DFT results

- MnCO3 [P2/c], neutral missing C atom (v_{C}), 40-atom cell, from the pure elements: GGA-PBEsol (remark: not the ground state) energy of formation 3.40 eV
- La2Zn2In [P4/mbm], neutral missing In atom (v_{In}), 30-atom cell, from the pure elements: r²SCAN energy of formation 2.36 eV